Simulation summary

AsBiTe3 in P21/m, no. 11, As-site Co by the study of a defect (r2SCAN+rVV10, against HSE06's band edges) -> defect's formation energy in mid-gap, under the growth that favours it 1.28 eV, defect's formation energy in mid-gap on its cheapest site, under the growth that favours it 1.28 eV
Mg4CdTe5 in P3m1, P on Te's site by the study of a defect (r2SCAN+rVV10, against HSE06's band edges, with one trapped carrier's self-interaction removed) -> defect's formation energy in mid-gap, under the growth that favours it 0.60 eV
Ruddlesden-Popper O4Sr2Ti, Sr-site La by the study of a defect (r2SCAN, against HSE06's band edges) -> defect's formation energy in mid-gap, under the growth that favours it -2.25 eV
HgMgSe4Zn2 in I-42m, no. 121, F interstitial by the study of a defect (r2SCAN+rVV10, against HSE06's band edges) -> defect's formation energy in mid-gap, under the growth that favours it 1.78 eV, interstitial's formation energy in mid-gap, from its element -2.59 eV
Bi2MgTe4 in R-3m, no. 166, missing Te atom by the study of a defect (r2SCAN+rVV10, against HSE06's band edges) -> defect's formation energy in mid-gap, under the growth that favours it 1.47 eV
Sc2Se3 in Fddd, no. 70, Cl interstitial by the study of a defect (r2SCAN, against HSE06's band edges) -> defect's formation energy in mid-gap, under the growth that favours it 2.38 eV, interstitial's formation energy in mid-gap, from its element 0.76 eV
Tl5Nb2S4Br9 in Immm, interstitial H by the study of a defect (r2SCAN+rVV10, against HSE06's band edges) -> defect's formation energy in mid-gap, under the growth that favours it 1.92 eV
B4C in Cm, no. 8, B-site Pd by the study of a defect (r2SCAN, against HSE06's band edges) -> defect's formation energy in mid-gap, under the growth that favours it 4.54 eV
CaO4Sr3 in Pm-3m, no. 221, Na interstitial by the study of a defect (r2SCAN, against HSE06's band edges) -> defect's formation energy in mid-gap, under the growth that favours it 1.91 eV, interstitial's formation energy in mid-gap, from its element 1.91 eV
Ba3O12SrTi4 in I4mm, no. 107, Ti-site In by the study of a defect (r2SCAN, against HSE06's band edges, with one trapped carrier's self-interaction removed) -> defect's formation energy in mid-gap, under the growth that favours it -0.08 eV
S3Sb16Se21 in P-1, no. 2, Sb-site Co by the study of a defect (r2SCAN+rVV10, against HSE06's band edges) -> defect's formation energy in mid-gap, under the growth that favours it 1.22 eV
monoclinic Dy2O3 in C2/m, no. 12, N interstitial by the study of a defect (r2SCAN, against HSE06's band edges) -> defect's formation energy in mid-gap, under the growth that favours it 4.69 eV, interstitial's formation energy in mid-gap, from its element 3.66 eV
beta-MgMoO4, S interstitial by the study of a defect (r2SCAN, against HSE06's band edges) -> defect's formation energy in mid-gap, under the growth that favours it 2.94 eV, interstitial's formation energy in mid-gap, from its element 2.70 eV
Cd4HgS5 in R3m, no. 160, S-site P by the study of a defect (r2SCAN, against HSE06's band edges) -> defect's formation energy in mid-gap, under the growth that favours it 1.35 eV
CuHg2AlS4 in I-4, interstitial Li by the study of a defect (r2SCAN, against HSE06's band edges) -> defect's formation energy in mid-gap, under the growth that favours it 0.53 eV, interstitial's formation energy in mid-gap, from its element -1.63 eV
Ag2CuPTe4 in I-4, no. 82, N interstitial by the study of a defect (r2SCAN+rVV10, against HSE06's band edges) -> defect's formation energy in mid-gap, under the growth that favours it 2.31 eV, interstitial's formation energy in mid-gap, from its element 1.28 eV
AlGa2InO6 in C2/c, no. 15, Mg interstitial by the study of a defect (r2SCAN, against HSE06's band edges) -> defect's formation energy in mid-gap, under the growth that favours it 1.14 eV, interstitial's formation energy in mid-gap, from its element -2.17 eV
weberite-type La3O7Ta in Cmcm, no. 63, Ni interstitial by the study of a defect (r2SCAN, against HSE06's band edges) -> defect's formation energy in mid-gap, under the growth that favours it 0.50 eV, interstitial's formation energy in mid-gap, from its element 0.50 eV
low clinoenstatite MgO3Si, H interstitial by the study of a defect (r2SCAN, against HSE06's band edges) -> defect's formation energy in mid-gap, under the growth that favours it 1.20 eV
Mg3SSe2 in Cc, no. 9, Mg-site Mo by the study of a defect (r2SCAN+rVV10, against HSE06's band edges) -> defect's formation energy in mid-gap, under the growth that favours it 2.59 eV
scheelite-type GeHfO4, Hf-site vanadium by the study of a defect (r2SCAN, against HSE06's band edges) -> defect's formation energy in mid-gap, under the growth that favours it 1.54 eV
As4GeSe7 in P-3m1, no. 164, antisite As on the Ge sublattice by the study of a defect (r2SCAN+rVV10, against HSE06's band edges) -> defect's formation energy in mid-gap, under the growth that favours it 0.04 eV
AlInN2 in Pmc21, no. 26, Al-site Be by the study of a defect (r2SCAN, against HSE06's band edges, with one trapped carrier's self-interaction removed) -> defect's formation energy in mid-gap, under the growth that favours it 1.84 eV
Cs2In2Sb3 in P21/c, no. 14, N interstitial by the study of a defect (r2SCAN+rVV10, against HSE06's band edges) -> defect's formation energy in mid-gap, under the growth that favours it 2.70 eV, interstitial's formation energy in mid-gap, from its element 1.67 eV
4H-S2Sn, Sn-site Ga by the study of a defect (r2SCAN+rVV10, against HSE06's band edges, with one trapped carrier's self-interaction removed) -> defect's formation energy in mid-gap, under the growth that favours it 1.10 eV
Ca5Zr3F22 in P21212, interstitial Ag by the study of a defect (r2SCAN, against HSE06's band edges) -> defect's formation energy in mid-gap, under the growth that favours it 2.47 eV, mid-gap cost of interstitial Ag from its element 2.47 eV
Bi2O5Zr in Pnma, no. 62, Mg interstitial by the study of a defect (r2SCAN, against HSE06's band edges) -> defect's formation energy in mid-gap, under the growth that favours it 1.88 eV, interstitial's formation energy in mid-gap, from its element -1.92 eV
6H-SiC in P63mc, As on Si's site by the study of a defect (r2SCAN, against HSE06's band edges) -> defect's formation energy in mid-gap, under the growth that favours it 1.56 eV
wurtzite CdTe in P63mc, Sb on Te's site by the study of a defect (r2SCAN+rVV10, against HSE06's band edges, with one trapped carrier's self-interaction removed) -> defect's formation energy in mid-gap, under the growth that favours it 0.61 eV
geikielite (MgTiO3) in R-3, Sb on Ti's site by the study of a defect (r2SCAN, against HSE06's band edges, with one trapped carrier's self-interaction removed) -> defect's formation energy in mid-gap, under the growth that favours it -0.58 eV
CuHg2InSe4 in Cm, interstitial N by the study of a defect (r2SCAN+rVV10, against HSE06's band edges) -> defect's formation energy in mid-gap, under the growth that favours it 3.70 eV, interstitial's formation energy in mid-gap, from its element 2.67 eV
AlAsSeZn in R3m, no. 160, Al-site Co by the study of a defect (r2SCAN, against HSE06's band edges) -> defect's formation energy in mid-gap, under the growth that favours it 1.24 eV